{"formula": "CsCl-type CsBr", "sg": "Pm-3m", "xc": "PET-MAD-S 1.6 (machine-learned potential)", "longitudinal wave velocity of the polycrystalline aggregate [km s⁻¹]": 2.472, "transverse wave speed c_T in a polycrystalline solid [km s⁻¹]": 1.502, "Debye temperature (elastic) [K]": 143.9, "measured": "longitudinal speed of sound 2.491 km/s (CsCl type, single crystal, 286 K, Hill average of single-crystal constants, ultrasonic pulse), transverse speed of sound 1.408 km/s (CsCl type, single crystal, 298 K, Hill average of single-crystal constants, ultrasonic pulse), Debye temperature 144 K (calorimetric, approximate high-temperature limit)"}